Computed values

At the BLYP level, orthorhombic GaLiSe<sub>2</sub> shows a formation energy of -0.98 eV per atom.